formula	symmetry	method	remark	magnetization M [μB per atom]
rubidium nickel nitride RbNiN2	P4/mmm, tetragonal	r2SCAN meta-GGA	-	0.0
technetium fluoride TcF4	I4/mmm, tetragonal	optB86b-vdW	-	0.0
Mg5Hf9N14	C2/m	r2SCAN meta-GGA	-	0.0
K2Mg3Te4	C222	r2SCAN+rVV10	-	0.0
Ti2ONF2	P4/mmm	r2SCAN meta-GGA	-	0.0
barium thorium copper antimonide Ba3Th3Cu6Sb8	R3, rhombohedral	r2SCAN+rVV10	-	0.0
Mg4CuAg3Sb4	I-4c2	r2SCAN+rVV10	-	0.0
Sc2SbTe	Pmma, orthorhombic	r2SCAN+rVV10	-	0.0
calcium carbide CaC2	Pa-3, cubic	r2SCAN meta-GGA	-	0.0
Ti4Hg2LaNaO12	Imm2, orthorhombic	r2SCANh	-	0.0
Nb-V-Bi compound Nb2VBi	P42/mmc, tetragonal	r2SCAN meta-GGA	-	0.0
Sc3Se4	Cmmm	r2SCAN meta-GGA	-	0.0
La-Y-Ga compound LaY2Ga	P4/mmm, tetragonal	r2SCAN meta-GGA	-	0.0
rhodium oxide Rh2O3	Ia-3, cubic	HSE06 hybrid DFT	-	0.0
hafnium nickel silicide Hf4NiSi	P4/mcc, tetragonal	r2SCAN meta-GGA	the magnetic order is undecided	0.1
zirconium telluride ZrTe2	R-3m, rhombohedral	r2SCAN+D4	-	0.0
TmBiO3	R-3	HSE06 hybrid DFT	4f moments left out	0.0
monoclinic Nb2Ca2O7	-	HSE06 hybrid DFT	-	0.0
Hf4Rb4Ge3O16	R3m, rhombohedral	r2SCANh	-	0.0
Ta2Zr3Hf2ZnO16	P21, monoclinic	r2SCAN meta-GGA	-	0.0
AlCo3Ni2Na2O12	C2/m, monoclinic	r2SCAN meta-GGA	-	0.0
ZnNi3O8Se2	R-3m, rhombohedral	r2SCAN+U	-	0.0
chromium aluminum germanide Cr3Al2Ge4	C2, monoclinic	r2SCAN meta-GGA	-	0.0
Ti-W-Re compound TiW5Re2	R-3m, rhombohedral	r2SCAN meta-GGA	-	0.0
tantalum niobium telluride TaNb2Te	P4/nmm, tetragonal	r2SCAN+rVV10	-	0.0
CsOF8P	P21/c, monoclinic	r2SCAN+rVV10	-	0.0
Be2Ge5N8	P21/m, monoclinic	DFT (PBEsol)	-	0.0
tungsten silicide WSi2	C222, orthorhombic	DFT (PBEsol)	-	0.0
potassium thallium aluminum fluoride KTl2AlF6	Fm-3m, cubic	r2SCAN+rVV10	-	0.0
SbAs3O6	P21	HSE06 hybrid DFT	-	0.0
calcium nickel cobalt oxide CaNiCo2O6	R-3, rhombohedral	r2SCAN+rVV10	-	0.0
potassium actinium sulfide KAcS2	P63/mmc, hexagonal	r2SCAN+rVV10	-	0.0